Computed values

GGA-PBE gives W2MoGe3Si3 (space group #8) ((001) biaxial strain, ε_∥ = +1.5%, ε_⊥ = 0) a density of states N(E) averaged over approximately E_F ± 0.2 eV of 0.166 states/eV per atom, a strain energy E_s of 9.149 meV atom⁻¹ and an average in-plane normal stress (+ tensile, − compressive) of 6.638 GPa.